Calculated properties

MgZn7S7Se (P3m1), neutral Zn vacancy (site 2 of 7), 48-atom cell, from the pure elements | r2SCAN | defect formation enthalpy ΔH_f 4.42 eV
NaAcPb2S4 (I4/mmm), (100) surface, 5.9 Å film | HSE06 | mean NN distance 2.762 Å | separation of the film's two opposite outermost atomic planes 3.328 Å | closest atom–atom distance 2.685 Å
RuIr₅ (Cmmm, no. 65), (100) surface plane, 7.6 Å thick film | rMS-RPBEl | electronic density of states near the Fermi level (within about 0.2 eV) 1.340 states/eV per atom
PuCo2 (Fd-3m) | N12 (remark: doubtful) | electronic density of states near the Fermi level (within about 0.4 eV) 2.370 states/eV per atom | spin polarization P close to the Fermi level 72.38 % | largest local spin magnetic moment μ_spin 4.957 Bohr magnetons
Sr₄Cu₃NiGe₂Si₂ (Fmm2, no. 42) | optPBE-vdW | electronic density of states near the Fermi level (within about 0.4 eV) 0.606 states/eV per atom
HfIrRhSn (I4̄m2, no. 119), Zr_Hf, 1/8 substitution | mBEEF (remark: doubtful: it includes the strain energy of another functional's geometry) | ΔE_sub 0.02 eV
BeCN₂, (100)-oriented slab, approximately 9 Å thick, indexed in the ordered unit cell, with Ge on the outermost C sites | sX-LDA | calculated electronic band gap 0.91 eV
KNa₄I₅ (Immm, no. 71) | r2SCAN | average volume per atom 36.0 Å^3/atom
CsHg₂InSe₄ (I222, no. 23), Au_Hg, 1/8 substitution | DD-RSH-CAM | calculated width of the largest electronic gap close to E_F 1.851 eV | net spin magnetic moment per cell 1 Bohr magnetons | largest local spin magnetic moment μ_spin 0.236 Bohr magnetons
Au₂Ag₃In₂ (C2/m, no. 12), (100) surface plane, 9.6 Å thick film | r2SCAN+SOC | electronic density of states near the Fermi level (within about 0.2 eV) 0.314 states/eV per atom
Sr₅Ge₃ (I4/mcm, no. 140), La_Sr (4-fold site), doped with 5% lanthanum | r2SCAN (remark: doubtful: the average over energy may be far from the value at the Fermi level itself, and can even change the other way) | electronic density of states near the Fermi level (within about 0.4 eV) 0.333 states/eV per atom
Mg₆PtGa₂ (P31m, no. 157), In_Mg (13-fold site), 1/36 substitution | PBEsol | electronic density of states near the Fermi level (within about 0.4 eV) 0.357 states/eV per atom
ScSb₃Se₄Te₂ (Pm, no. 6), 2D form, 1L | rVV10 | energy of cleavage 0.45 J/m²
ZrGeSeTe₃ (Cmc2₁, no. 36), 2D form, 1L | rVV10 | energy of cleavage 0.44 J/m²
SnSi₁₅ (Pmm2, no. 25), Ge_Si (site 2 of 11), 1/30 substitution | OFR2 | calculated width of the largest electronic gap close to E_F 0.403 eV | calculated energy gap between occupied and unoccupied states 0.403 eV
Ta₆Mo₅Co (Immm, no. 71), (001) surface plane, 6.7 Å thick film | optPBE-vdW (remark: doubtful: it includes the strain energy of another functional's geometry) | surface energy per unit area 2.92 J/m²
ZrTeS4, neutral Te-on-Zr antisite in a sheet, 36-atom cell, from the pure elements | TM (remark: doubtful: it includes the strain energy of another functional's geometry) | defect formation enthalpy ΔH_f 4.94 eV
CaHf₄S₈ (R3̄m, no. 166), neutral Vac_Hf (site 1 of 2), 26-atom supercell | r2SCAN (remark: doubtful) | electronic density of states near the Fermi level (within about 0.4 eV) 0.327 states/eV per atom
Zr₂Ti₄MoN₇ (P1̄, no. 2), neutral Vac_Ti (site 2 of 2), 42-atom supercell, referenced to the pure elements | r2SCAN+D3(BJ) | defect formation enthalpy ΔH_f 2.83 eV
Sr₃ZrFe₂O₉ (P3̄m1, no. 164), neutral Vac_Fe, 45-atom supercell, referenced to the pure elements | PBEsol | defect formation enthalpy ΔH_f 5.47 eV
Ca₂TiPt₃Si₄ (P4̄m2, no. 115), neutral Siᵢ, 30-atom supercell | r2SCAN | max. displacement of host atoms 1.444 Å
CaYSeS (R3m, no. 160), (112̄0) surface plane, 5.9 Å thick film | PBEsol | surface energy per unit area 1.06 J/m²
rock-salt zirconium(IV) carbide, Nb_Zr, 1/16 substitution | OFR2 | electronic density of states near the Fermi level (within about 0.4 eV) 0.168 states/eV per atom
Mg₂ZnO₃ (Cmmm, no. 65), (010) surface plane, 19.1 Å thick film | r2SCAN-L | VBM depth below vacuum 4.39 eV
LaFeCN (P4/nmm, no. 129), Ga_Fe, 1/8 substitution | HSE06 | electronic density of states near the Fermi level (within about 0.4 eV) 0.188 states/eV per atom | spin polarization P close to the Fermi level 23.37 % | net spin magnetic moment per cell 17.86 Bohr magnetons | largest local spin magnetic moment μ_spin 2.979 Bohr magnetons
CdHgZnSe₃ (Cm, no. 8), (010) surface plane, 6.3 Å thick film | r2SCAN+SOC (remark: doubtful: it includes the strain energy of another functional's geometry) | surface energy per unit area 0.33 J/m²
CsAlSe₂ (C2/c, no. 15), (100) surface plane, 10.6 Å thick film | LDA | calculated electronic band gap 2.08 eV
FrCuF₃ (I4/mcm, no. 140) | vdW-DF2 | Hill shear modulus 15.13 GPa | E_Hill 38.96 GPa | elastic stiffness c11 43.40 GPa | elastic stiffness c12 11.29 GPa | elastic stiffness c13 23.52 GPa | elastic stiffness c33 102.2 GPa
Rb₂CdF₂Cl₂ (I4/mmm, no. 139) | PET-MAD-S 1.6 (machine-learned potential) | frequency of the lowest Γ-point optical mode (negative values denote imaginary frequencies) 57.78 1/cm
CaCoF₄ (I4₁/a, no. 88) | HSE06 | calculated electronic band gap 5.68 eV
MgGeSbAs (I2₁2₁2₁, no. 24) | HSE06 | Hill shear modulus 25.25 GPa | E_Hill 65.08 GPa | Hill-averaged Poisson ratio 0.289 | longitudinal acoustic velocity (polycrystalline average) 4.399 km/s | polycrystalline shear wave velocity 2.398 km/s | θ_D^el 263.0 K
Mg2C3 (P21/c), F substituting for C (2-fold site), 1 in 18 | optB88-vdW | net spin magnetic moment per cell 1 Bohr magnetons | largest local spin magnetic moment μ_spin 0.339 Bohr magnetons